Calculated properties

[HSE06 hybrid DFT] wurtzite Al0.67Sc0.33N with substitutional Si (2.08% of cations) and substitutional C (2.08% of anions), cell and ions relaxed to zero stress, single Al31Sc16SiCN47 SQS cell (remark: the same calculation in r2SCAN+rVV10 missed its lab check): kt² = 21.2 %
[r2SCAN+rVV10] wurtzite Al0.67Sc0.33N with Y on 16.7% of the cation sites, (0001) film at -2% biaxial strain, one quasi-random Al24Sc16Y8N48 cell (remark: this method missed its lab check): kt² = 17.9 %